{"formula": "titanium tin bismuth nitride (Ti₄SnBiN₂)", "sg": "No. 187", "case": "Va_Ti[0] defect (site 1 of 2), 32-site supercell", "xc": "DFT-PBEsol", "density of states within about 0.4 eV of the Fermi level [states/eV per atom]": 0.618}